crystal & theory & remark & shortest Si-Si distance [Å] \\
\hline
the Σ37 (743)[-111] symmetric tilt grain boundary in diamond-cubic Si & r²SCAN & may depend on the cell's size & 2.27 \\